DFT results

Calculations on the gas-phase electron-impact dissociative ionization e + RuO2(OH)2 → RuO(OH)2⁺ + O + 2e with r²SCAN-D4//ωB97X-D3(BJ) (remark: not checked against measurements) yield a thermodynamic energy threshold E_thr at 0 K of 13.61 eV.
With ωB97X-V, we obtain for the transition state for MoOF4 + cyclo[OSiH2OSiH2OSiH2OSiH2] → MoO(OSiH2OSiH2OSiH2OSiH2F)F3 in the gas phase (singlet path; second reactant: a molecular model of a siloxane ring of four Si; surface modeled: silica) a forming Si–F bond length of 1.79 angstrom and a Mayer bond order of the forming Si-F bond of 0.64.